At the HISS level, an O vacancy with added N near the interface of amorphous HfO2 on amorphous SiO2 (1.5 Å into the amorphous SiO2 from interface 1) (remark: one site in one model; shallow levels aren't counted) shows an equilibrium charge state for E_F = E_VBM of a-HfO₂ of 1 e and a stable charge q with the Fermi energy at the amorphous HfO₂ conduction-band edge of -1 e.

At the HSE06 hybrid DFT level, F-decorated O vacancy near the interface of amorphous HfO₂ on amorphous Al₂O₃ (1.9 angstroms inside the HfO₂ (amorphous) from interface 1) (remark: one site in one model; shallow levels aren't counted; a nearby site is lower; a lower state of another sort isn't counted) shows an equilibrium charge state for E_F = E_VBM of a-HfO₂ of 1 e and a stable charge q with the Fermi energy at the amorphous HfO₂ conduction-band edge of -1 e.